Within PBEsol, TiMo2 [I4/mmm] (at the lattice parameters of WMo2) is found to have a lowest zone-center optical phonon frequency (negative if imaginary) of 221.0 1/cm, a phonon-limited basal-plane resistivity at 300 K of 7.266 uOhm cm, a 300 K lattice-scattering resistivity along c of 15.97 uOhm cm, a λ of 0.330 and an electron mean free path at 300 K of 9.137 nm. Within PBE, CdZnSe2 [R3m] is found to have a lowest zone-center optical phonon frequency (negative if imaginary) of 42.77 1/cm.